First-principles data

When ordered Hf0.5Zr0.5O2 [Cmmm, orthorhombic] (+3% axial strain in the [100] direction) is calculated with DFT-PBEsol, the d_max from Hf to its first coordination shell is 2.131 Å and the mean transverse normal strain is -0.378 %.